First-principles data

formula  system  method  remark  base-10 logarithm of the per-site net rate in s⁻¹ at 250 °C, assuming no competing reactions  base-10 logarithm of the per-site net rate in s⁻¹ at 400 °C, assuming no competing reactions  base-10 logarithm of the per-site net rate in s⁻¹ at 550 °C, assuming no competing reactions
OH-terminated amorphous Al2O3 (7.2 OH nm⁻²)  reaction [C5HF6O2]* + MoO2Cl2 → Cl* + [C5HF6O2]MoO2Cl at a full inhibitor layer of hexafluoroacetylacetone (enol) (bound by Hhfac + OH* → C5HO2F6* + H2O; 2.7 per nm²), less one molecule per cell,, 1.11 nm² surface unit cell, gas-phase pressure of 10 Pa  transition-state theory on rev-vdW-DF2//r2SCAN+rVV10  not checked against measurements; from a constrained structure, not a true saddle; one patch of a glass that a learned potential made; the constraint may raise the top; the products lie above the transition state; the slab has a lower form; with estimated vibrations  -11.4  -9.5  -8.2
pristine (100) surface of TiN  reaction WCl5 → WCl4* + Cl* at a full inhibitor layer of butanethiol (bound by BuSH → C4H9S* + ½ H2; 5.6 per nm²), 1.78 nm² surface unit cell, gas-phase pressure of 10 Pa  transition-state theory on optB88-vdW//r2SCAN+rVV10  not checked against measurements; from a constrained structure, not a true saddle; other bonds change too; the inhibitors move aside, over an unknown barrier; the product can fall back, so it assumes a further step that takes 1 s; the reference layer relaxed to a lower form; the top may be a constrained point on the way into the layer; with estimated vibrations  -24.8  -22.6  -21.2